Simulation summary

## methylated amorphous SiO2 with 2.8 Si-CH3/nm² and 1.4 OH/nm² (model of SiOCH), reaction O-[C3H9Si]* + RuCp2 → O-Ru(C5H5)* + [C3H9Si]C5H5 (RuCp2 = bis(cyclopentadienyl)ruthenium) at a full inhibitor layer of (dimethylamino)trimethylsilane (bound by SiMe3(NMe2) + H* → SiC3H9* + C2H7N; 0.7 per nm²), 10 Pa gas pressure, 1.45 nm² cell
transition-state theory on HSE06-D3(BJ)//r2SCAN+rVV10 results
remark: not checked against measurements; a higher saddle may lie on the way; from a constrained structure, not a true saddle; one patch of a glass that a learned potential made; the slab may have a lower form; with estimated vibrations
decadic logarithm of the rate coefficient in s⁻¹ for reaction out of the adsorbed state at 250 °C: -24.4

## amorphous Si3N4 film surface with NH2 and NH site densities of 4.3 and 4.3 nm⁻², respectively, reaction PhSH → SPh* + H* (by S-H scission, opening one of the surface's Si-N bonds; PhSH = benzenethiol), 10 Pa gas pressure, 1.16 nm² cell
transition-state theory on HSE06-D3(BJ)//r2SCAN+rVV10 results
remark: r2SCAN+rVV10 missed its lab check on sticking probabilities; a lower path may exist; its edge-sharing tetrahedra may be unusually reactive; one patch of a glass that a learned potential made; the slab has a lower form; with estimated vibrations
decadic logarithm of the rate coefficient in s⁻¹ for reaction out of the adsorbed state at 250 °C: 4.5